Task: estimate the r2SCAN+rVV10 result for the reaction N-H* + SiMe2(nBu)(NMe2) → N-SiMe2(nBu)* + HNMe2 (SiMe2(nBu)(NMe2) = butyl(dimethylamino)dimethylsilane) on non-crystalline Si₃N₄ with 4.3 surface NH₂ and 4.3 surface NH per square nanometer (2.33 nm² supercell) (remark: one patch of a glass that a learned potential made; the slab has a lower form).
Answer: net Bader charge of the reacting H atom at the TS 0.47 e and net Bader charge of the reacting Si atom at the TS 2.93 e

Q: What does r2SCAN+rVV10 give for the reaction C4H7O2* + H* → nPrCOOH at a full inhibitor layer of butanoic acid (bound by nPrCOOH + OH* → C4H7O2* + H2O; 5.0 per nm²) on amorphous HfO2 with 6.7 OH per nm² (1.19 nm² cell) (remark: one patch of a glass that a learned potential made)?
A: The net Bader charge of the reacting H atom at the TS is 0.65 e.

Q: What does r2SCAN+rVV10 give for the reaction [C4H9O3P]H* + RuCp2 → [C4H9O3P]Ru(C5H5)* + CpH (RuCp2 = bis(cyclopentadienyl)ruthenium) at a full inhibitor layer of butylphosphonic acid (bound by BuPO3H2 + OH* → PC4H10O3* + H2O; 3.4 per nm²) on amorphous SiO2 with 4.1 OH per nm² (1.45 nm² cell) (remark: one patch of a glass that a learned potential made; the slab has a lower form)?
A: The net Bader charge of the reacting H atom at the TS is 0.54 e, the net Bader charge of the reacting O atom at the TS is -1.45 e, the net Bader charge of the reacting Ru atom at the TS is 0.85 e and the net Bader charge of the reacting C atom at the TS is -0.22 e.